Computed values

r²SCAN run on InRu2W in Fm-3m, cubic (remark: the magnetic order is undecided) finished: magnetic moment = 0.00 μB per atom
r²SCAN run on CuGa3Ni2Sc3 in P-62m, hexagonal finished: magnetic moment = 0.00 μB per atom